Calculated properties

1. h-BN, B vacancy, at the measured lattice, charge -3, atom: B with 3 N at 1.39 to 1.48 Å, 3.4 Å from the defect: HSE06 ΔSCF on r2SCAN geometries (remark: such values missed their lab check, which had only other elements) EB(B 1s) − EB(B 1s, perfect crystal) -2.90 eV
2. α-cristobalite SiO2(101) with 2.4 OSiMe3 and 2.4 OH per nm², B atom (in BCl2; bonded to 2 Cl, and to C of the surface) of reacted BCl3 (split into CH3BCl2 (with CH3 from the slab, with no bond to the surface) and Cl (on Si)), coverage 0.61 per nm²: r2SCAN ΔSCF on r2SCAN+rVV10 geometries (remark: not checked against measurements; one of several forms of this termination; other products may be lower; less sure, as electrons probably drifted into a level that the hole pulls down) ΔBE(B 1s) vs. gas-phase BCl3 (reference B bonded to 3 Cl) -2.65 eV, screening term in ΔEB(B 1s) relative to B bound to 3 Cl in BCl3(g) -0.54 eV